Computed values

Within r²SCAN with semicore states, an O atom (bonded to 4 In at 2.11 to 2.27 Å) (the lower in coupling of 2 such) in amorphous indium-zinc oxide (1:1 In:Zn) (undefected host, quenched structure no. 6) (remark: such values missed their lab check; a learned potential made the glass) is found to have a nuclear quadrupole coupling constant C_Q of ¹⁷O of -2.11 MHz.
A Zn atom (bonded to 5 O; 3.36 Å from the defect) at an O vacancy (charge +2; the missing O was bonded to 4 Zn; nearest metals Zn at 1.9 Å, Zn at 2.0 Å, Zn at 2.3 Å, Zn at 2.4 Å and Ga at 2.9 Å) in amorphous gallium-zinc oxide (1:5 Ga:Zn) was studied in r2SCAN (remark: such values missed their lab check; a learned potential made the glass), where its nuclear quadrupole coupling constant C_Q of ⁶⁷Zn equals 17.3 MHz and its asymmetry ηQ of the quadrupole coupling tensor equals 0.63.